Calculated properties

According to PBE, TiZn$_2$ (P6$_3$/mmc) (fixed TiMn$_2$ cell) (remark: doubtful) has a net magnetic moment μ of 0.36 μB/atom.